First-principles data

Task: estimate the r²SCAN+rVV10 result for Cs6PdI4 (R-3c, #167).
Answer: B_0 9 GPa

Q: What does r²SCAN+rVV10 give for Na8Ta2WSe12 (Cc, #9)?
A: The B_0 is 20 GPa.